First-principles data

| Crystal | Symmetry | Method | Crystal elongation from the Wulff construction | Particle flatness (Wulff model) | Wulff-averaged surface energy [J/m²] | ΔE_f (5 nm particle) [eV atom⁻¹] | Sphericity (Wulff construction) |
|---|---|---|---|---|---|---|---|
| CaLa2In3 | P-3m1 | r2SCAN+rVV10 | 1 | 1 | 0.896 | -0.410 | 0.93 |